{"formula": "rhombohedral Pr₆OsO₁₂", "sg": "R3̄", "xc": "DFT-r2SCAN", "ρ_calc [g/cm^3]": 6.89, "energy relative to competing phases [meV atom⁻¹]": 7}
{"formula": "tetragonal Zr₂Cd₃", "sg": "I4/mmm", "xc": "DFT-r2SCAN", "formation energy from the elements [eV/atom]": -0.11}
{"formula": "rhombohedral aluminium carbide", "sg": "R3̄m", "xc": "DD-RSH-CAM", "calculated energy by which the lowest direct gap exceeds the band gap with the DD-RSH-CAM functional [eV]": 0.74}
{"formula": "C49 HfSi2", "sg": "Cmcm", "xc": "DFT-r2SCAN", "r2SCAN-calculated λ × mean-squared phonon energy [meV²]": 229, "logarithmically averaged phonon energy ħω_log [meV]": 23.9}
{"formula": "trigonal YAlTeO₆", "sg": "P312", "xc": "G0W0 from r2SCAN (with r2SCAN's spin-orbit coupling added)", "calculated smallest direct gap from G0W0 with spin-orbit coupling [eV]": 6.75, "calculated Eg,dir − Eg (G0W0+SOC) [eV]": 0.29}
{"formula": "spinel Mn ferrite", "sg": "Fd3̄m", "xc": "r2SCAN+U", "ρ_calc [g/cm^3]": 4.93, "energy relative to competing phases [meV atom⁻¹]": -39, "expt.": "density = 4.87 g/cm³ (spinel, X-ray density)"}
{"formula": "rhombohedral yttrium(II) oxide", "sg": "R3̄m", "xc": "linear response in r2SCAN", "EPC constant λ": 0.17}
{"formula": "orthorhombic NaHgIn₄", "sg": "Cmmm", "xc": "the Boltzmann equation for a metal (on r2SCAN's electron-phonon coupling, with PBEsol's spin-orbit correction)", "electron λ_mfp (300 K, r2SCAN, any SOC correction applied) [nm]": 5.3, "ρph(300 K) from r2SCAN with any SOC correction [uOhm cm]": 22.86, "300 K resistivity of 8-nm-wide square nanowires from r2SCAN, corrected for spin-orbit interaction where applicable [uOhm cm]": 28.3, "τ_Drude (300 K, r2SCAN, SOC-corrected where applicable) [fs]": 4.2, "resistivity anisotropy ρ_max/ρ_min": 1.93, "ρph(300 K) along the most conductive axis [uOhm cm]": 18.65}